HSE gives Cu in an interstitial position complexed with a substitutional Ge dopant in diamond cubic Si (charge 0, spin 1/2, about C2v symmetry, nucleus: Cu with 9 Si at 2.42 to 2.76 Å and 1 Ge at 2.79 Å, part of the defect and with the most spin) (remark: probably depends on the cell's size) a net spin on the atom (in its Voronoi cell) of 0.104 electrons, a net s spin on the atom (in its PAW sphere) of 0.053 electrons, a net p spin on the atom (in its PAW sphere) of 0.002 electrons and a net d spin on the atom (in its PAW sphere) of -0.008 electrons.